- monoclinic Fe1 Mn1 Ni1 Pd1 (space group Cm, no. 8), neutral vacant palladium site (Va_Pd), calculated in a cell of 32 atoms: r²SCAN (remark: doubtful) density of states within about 0.4 eV of the Fermi level 0.926 states/eV per atom, spin polarisation near the Fermi level -1.89 %, net spin moment of the cell 0.420 μB, largest spin moment on one atom 3.877 μB